First-principles data

According to DFT (LDA), a neutral O vacancy (3-fold site) in MgRh2BiO6 (R3) (40-atom cell) (remark: doubtful: the average over energy may be far from the value at the Fermi level itself, and can even change the other way) has a density of states N(E) averaged over approximately EF ± 0.4 eV of 0.349 states/eV per atom.
At the DFT (PBEsol) level, a neutral Ca vacancy in CaRh2Ge2 (I4/mmm) (25-atom cell) shows a density of states N(E) averaged over approximately EF ± 0.4 eV of 0.361 states/eV per atom.
According to hybrid DFT (HSE06), a neutral Y vacancy in Mg8YZn4 (C2/m) (52-atom cell, from the pure elements) (remark: doubtful: it includes the strain energy of another functional's geometry) has an energy of formation of 2.3 eV.
At the DFT (LDA) level, the point defect Hᵢ[0] in Al₈P₇As (No. 6) (32-atom simulation cell, with respect to the elemental phases) (remark: doubtful: it includes the strain energy of another functional's geometry) shows an energy of formation of 1.6 eV.
According to hybrid DFT (HSE06), the (100) surface of Rh5Ge3 (Pbam) (8.1 Å film) has a calculated Eg of 0.0 eV. Experiment gives bulk Rh5Ge3 (Pbam) a band gap of 0 eV (a metal, no gap).
At the DFT (r2SCAN) level, Zn₂CdO₃ (No. 36) shows a mean separation ⟨d⟩ between cadmium and its 4 closest neighbors of 2.208 angstrom.
According to hybrid DFT (HSE06), a neutral N vacancy (site 1 of 3) in Sr2LaNbN4 (Pmn21) (32-atom cell) has a calculated largest energy gap near the Fermi level of 1.039 eV, a calculated E_gap (HOMO-LUMO) of 0.400 eV and a total spin moment ms of the cell of 1 Bohr magnetons.
At the DFT (r2SCAN) level, the point defect O_N (next to 2 Hf, 2 Ti and 2 V) in Hf₂Ti₃VN₆ (No. 6) (1-in-12 replacement) shows a substitution energy of -1.7 eV.